Simulation summary

Task: estimate the r2SCAN with spin–orbit coupling result for conduction electrons in enargite-type Cu3SbS4 (remark: The undoped crystal's own electrons and holes change the coefficient by 10 μV/K or more up to 10¹⁹ per cm³ at 300 K, up to 10²⁰ at 600 K and up to 10²¹ at 900 K, and the second set's often at heavier doping and lower temperature too. Those values hang on the gap, and on giving electrons and holes the same relaxation time. r2SCAN usually makes a gap too narrow. HSE06 gives these bands a gap of 0.49 eV).
Answer: peak thermoelectric power factor per relaxation time at 300 K for a thermopower magnitude of 100 μV/K or more 11 ×10¹⁰ W/(m K² s)

Q: What does r2SCAN with spin–orbit coupling give for conduction electrons in stannite silver zinc tin sulfide (remark: The undoped crystal's own electrons and holes change the coefficient by 10 μV/K or more up to 10¹⁸ per cm³ at 900 K, and the second set's often at heavier doping and lower temperature too. Those values hang on the gap, and on giving electrons and holes the same relaxation time. r2SCAN usually makes a gap too narrow. HSE06 gives these bands a gap of 1.34 eV)?
A: The peak thermoelectric power factor per relaxation time at 300 K is 1.5 ×10¹⁰ W/(m K² s), the peak thermoelectric power factor per relaxation time at 600 K is 4.1 ×10¹⁰ W/(m K² s) and the peak thermoelectric power factor per relaxation time at 900 K is 8.8 ×10¹⁰ W/(m K² s).